{"formula": "P at the Σ9 (221)[1-10] symmetric tilt grain boundary in fcc Rh", "case": "most stable site, one solute atom per 0.87 nm²", "xc": "DFT (r2SCAN)", "shortest P–Rh interatomic distance involving the solute [Å]": 2.19, "Bader partial charge of the P impurity atom [e]": 0.19, "volume of the Voronoi polyhedron around the P solute [Å^3]": 11.1}